First-principles data

| Compound | Symmetry | Case | Functional | Remark | Mean atomic volume [Å³ per atom] |
|---|---|---|---|---|---|
| Cu₆AgNi | Pmm2, No. 25 | - | DFT (r2SCAN) | - | 12.1 |
| MnZnF4 | Pnc2 | - | r²SCAN+rVV10 | not the ground state | 11.9 |
| Bi₂ZnS₄ | P3̄m1, No. 164 | - | PET-OMat-S+D3(BJ) (machine-learned potential) | - | 25.8 |
| SnZn₈ | I4/mmm, No. 139 | - | DFT (PBEsol) | - | 15.6 |
| SnAuCuAg | Pmmm, No. 47 | - | DFT (r2SCAN) | - | 17.4 |
| Bi₈Te₃ | R3̄m, No. 166 | -0.5% biaxial strain parallel to (0001) | mBEEF | - | 34.4 |
| Si2C3 | Imma | - | GFN1-xTB (tight binding) | - | 11.3 |
| C₄H₄As₈ | P2₁/c, No. 14 | at a pressure of 2 GPa | r²SCAN+D3(BJ)-ATM | - | 16.0 |